Simulation summary

r2SCAN run on LaTh intermetallic [P4/mmm, no. 123], (001) slab (remark: on the La side of (001), C next to La, H to La and Th) finished: final-state energy for CH4 dissociation onto adjacent sites (r2SCAN) = -0.56 eV
r2SCAN run on palladium thorium oxide (Pd2Th5O12) [Cmmm, no. 65], (113) slab (remark: on (113), next to Pd) finished: final-state energy for CH4 dissociation onto adjacent sites (r2SCAN) = -0.13 eV
r2SCAN run on TiSi39C40 [Pm, no. 6], (010) slab (remark: on the TiSi3C4 side of (010), C next to Ti, H to C) finished: final-state energy for CH4 dissociation onto adjacent sites (r2SCAN) = -0.65 eV
r2SCAN run on Sr2Ge [Fm-3m], (110) surface (remark: on (110), C next to Sr, H to Ge) finished: final-state energy for CH4 dissociation onto adjacent sites (r2SCAN) = 0.39 eV
r2SCAN run on LaRh2B2 [I4/mmm], (001) surface (remark: on (001), nearest to B and La) finished: final-state energy for CH4 dissociation onto adjacent sites (r2SCAN) = -0.38 eV
r2SCAN run on neodymium nickel germanide (NdNiGe) [I4_1md, no. 109], (112) slab (remark: on the Ni side of (112), nearest to Ni) finished: final-state energy for CH4 dissociation onto adjacent sites (r2SCAN) = -0.54 eV
r2SCAN run on yttrium technetium nitride (YTcN2) [Pnma, no. 62], (103) slab (remark: on (103), C next to Tc, H to Tc and Y) finished: final-state energy for CH4 dissociation onto adjacent sites (r2SCAN) = -0.61 eV
r2SCAN run on Y2RuIr intermetallic [P4/mmm, no. 123], (102) slab (remark: on (102), next to Ru and Y) finished: final-state energy for CH4 dissociation onto adjacent sites (r2SCAN) = -1.52 eV
r2SCAN run on Sc5Ni3 intermetallic [Pnma, no. 62], (101) slab (remark: on (101), C next to Sc, H to Ni and Sc) finished: final-state energy for CH4 dissociation onto adjacent sites (r2SCAN) = -1.41 eV
r2SCAN run on cobalt nickel gallium antimonide (Co2Ni5Ga4Sb4) [R-3m, no. 166], (01-111) slab (remark: on (0 1 −1 11), C next to Co, H to Co and Ni) finished: final-state energy for CH4 dissociation onto adjacent sites (r2SCAN) = 0.73 eV
r2SCAN run on Y8Zr4Co5Al [Immm], (010) surface (remark: on (010), C next to Zr, H to Co and Zr) finished: final-state energy for CH4 dissociation onto adjacent sites (r2SCAN) = -1.12 eV
r2SCAN run on ErPdCu4 intermetallic [F-43m, no. 216], (111) slab (remark: on the Pd side of (111), nearest to Cu) finished: final-state energy for CH4 dissociation onto adjacent sites (r2SCAN) = -0.12 eV